Simulation summary

| Crystal | Space group | Method | Volume per atom [Å3/atom] |
|---|---|---|---|
| In<sub>2</sub>Ni<sub>2</sub>Au | I4mm | DFT (r2SCAN) | 16.9 |